Calculated properties

compound  symmetry  functional  remark  alloy formation enthalpy from the I-42d parent compounds MgHfPt2Sb2 and MgHfPt2As2 [meV per atom]
orthorhombic MgHfPt2SbAs  Fdd2  LAK  doubtful: it includes the strain energy of another functional's geometry  16.99
Mg2Hf2Pt4Sb3As  C2  PBEsol  -  11.20
monoclinic Mg2Hf2Pt4SbAs3  C2  optB88-vdW  doubtful: it includes the strain energy of another functional's geometry  11.47